wurtzite AlN, Be dopant on an Al site neighboring a S dopant on a N site (Be_Al–S_N), charge +1, spin 1/2, about Cs symmetry, nucleus: N with 4 Al at 1.89 Å, 2.89 Å from the atom with the most spin | DFT-HSE06 | principal ¹⁴N hyperfine value (smallest in size) 0.49 MHz | principal ¹⁴N hyperfine value (middle in size) 0.53 MHz | principal ¹⁴N hyperfine value (largest in size) 7.18 MHz | core-polarization part of the isotropic ¹⁴N hyperfine coupling -2.06 MHz
wurtzite GaN, As dopant on a N site neighboring an As dopant on a N site (As_N–As_N), charge +1, spin 1/2, about Cs symmetry, nucleus: N with 4 Ga at 1.92 to 1.96 Å, 3.32 Å from the atom with the most spin, mean of 2 alike | DFT-HSE06 | principal ¹⁴N hyperfine value (smallest in size) 7.58 MHz | principal ¹⁴N hyperfine value (middle in size) 7.61 MHz | principal ¹⁴N hyperfine value (largest in size) 16.4 MHz | core-polarization part of the isotropic ¹⁴N hyperfine coupling -2.90 MHz